Computed values

- ZrNbRu2 in P4/mmm, Mo substituting for Zr, 1 in 8: PET-OMat-S (machine-learned potential) ΔE_sub 1.4 eV
- hexagonal lanthanum yttrium oxide (LaYO3) in P-6m2, no. 187, chlorine atom occupying an oxygen lattice site, substitution level 1/18: DFT-HSE06 ΔE_sub 3.3 eV
- tetragonal intermetallic Ru4Rh5 in I4/mmm, no. 139, nickel atom occupying a rhodium lattice site (next to 8 Rh and 4 Ru), substitution level 1/15: DFT-r2SCAN ΔE_sub 0.4 eV
- cubic intermetallic NbRu2Al in Fm-3m, no. 225, gold atom occupying an aluminum lattice site, substitution level 1/8: DFT-r2SCAN ΔE_sub 3.1 eV
- tetragonal intermetallic BaCa4Mg in P4/mmm, no. 123, silver atom occupying a magnesium lattice site, substitution level 1/4: MACE-MPA-0 (machine-learned potential) ΔE_sub -0.4 eV
- tetragonal intermetallic La8Rh5Co in I-4, no. 82, silver atom occupying a rhodium lattice site (site 1 of 2), substitution level 1/10: DFT-HSE06 ΔE_sub 1.3 eV
- cubic intermetallic Ba2SrCa in F-43m, no. 216, scandium atom occupying a calcium lattice site, substitution level 1/8: DFT-PBEsol ΔE_sub 1.1 eV
- orthorhombic intermetallic NbSn5 in Pmma, no. 51, tantalum atom occupying a niobium lattice site, substitution level 1/4: r²SCAN+SOC (remark: doubtful: it includes the strain energy of another functional's geometry) ΔE_sub 0.5 eV
- tetragonal lutetium manganese selenide (Lu2MnSe4) in I4_1/amd, no. 141, hafnium atom occupying a lutetium lattice site, substitution level 1/8: DFT-HSE06 (remark: doubtful: it includes the strain energy of another functional's geometry) ΔE_sub 2.2 eV
- L12 TiIr3 in Pm-3m, In substituting for Ir, 1 in 24: DFT-HSE06 ΔE_sub 0.7 eV
- monoclinic SnGe5Te6 in Pm, no. 6, aluminum atom occupying a germanium lattice site (site 3 of 3), substitution level 1/10: PET-MAD-S 1.6 (machine-learned potential) ΔE_sub -0.4 eV
- monoclinic yttrium scandium aluminum nitride (Y2Sc5AlN8) in C2/m, no. 12, carbon atom occupying a nitrogen lattice site (next to 4 Sc and 2 Y), substitution level 1/16: DFT-HSE06 (remark: doubtful: it includes the strain energy of another functional's geometry) ΔE_sub 4.2 eV
- InZr2N MAX phase, bismuth atom occupying an indium lattice site, substitution level 1/8: DFT-HSE06 ΔE_sub 0.6 eV
- trigonal intermetallic HfNiAuAl in P-3m1, no. 164, zirconium atom occupying a hafnium lattice site, substitution level 1/8: DFT-r2SCAN ΔE_sub -0.1 eV
- orthorhombic Al3Au2PtZr2Hf in Amm2, no. 38, indium atom occupying a gold lattice site, substitution level 1/8: PET-OMat-S (machine-learned potential) ΔE_sub 1.4 eV
- NiZrGeAs in P4/nmm, Pt substituting for Ni, 1 in 8: PET-OMat-S (machine-learned potential) ΔE_sub 0.4 eV
- cinnabar (HgS) in P3_221, no. 154, molybdenum atom occupying a mercury lattice site, substitution level 1/12: SevenNet-l3i5 (machine-learned potential) (remark: doubtful: it includes the strain energy of another functional's geometry) ΔE_sub 0.6 eV
- OsGa2 in Fddd, Al substituting for Ga, 1 in 24: PET-OMAD-S (machine-learned potential) ΔE_sub -0.5 eV
- TaW3S2Se6 in P-6m2, As substituting for Se (site 1 of 3), 1 in 18: SCAN+rVV10 (remark: doubtful: it includes the strain energy of another functional's geometry) ΔE_sub 1.7 eV
- Cu3Au-type Ir3V, tin atom occupying a vanadium lattice site, substitution level 1/8: MACE-MPA-0 (machine-learned potential) ΔE_sub 1.9 eV
- cubic intermetallic Cr2Ir in Fd-3m, no. 227, copper atom occupying a chromium lattice site, substitution level 1/16: MS-B86bl ΔE_sub 1.2 eV
- monoclinic Cd3SSeTe in Cc, no. 9, bromine atom occupying a tellurium lattice site, substitution level 1/6: r²SCAN+D3(BJ)-ATM (remark: doubtful: it includes the strain energy of another functional's geometry) ΔE_sub 0.3 eV
- monoclinic Ge2BiSb3Te8 in Cm, no. 8, mercury atom occupying an antimony lattice site (site 2 of 3), substitution level 1/9: rVV10 ΔE_sub 0.4 eV
- monoclinic intermetallic Pt4AuSn in P2_1/m, no. 11, aluminum atom occupying a platinum lattice site (next to 1 Au, 10 Pt and 1 Sn), substitution level 1/16: DFT-r2SCAN ΔE_sub -2.0 eV